- Mg3Cd2O6H2 (P-3m1): r2SCAN+rVV10 interlayer sliding barrier 11.68 meV Å⁻², interlayer sliding barrier (at the harder gap if there are two) 11.68 meV Å⁻²
- PTeO4F (P4/n): r2SCAN+D4 interlayer sliding barrier 5.76 meV Å⁻², interlayer sliding barrier (at the harder gap if there are two) 5.76 meV Å⁻²